Calculated properties

The Si_{Zr} defect in ZrC (zirconium carbide) (Fm-3m) was studied in DFT (r2SCAN) (remark: not checked against measurements), where its solution energy of Si relative to bulk Si and bulk Zr equals 5.75 eV.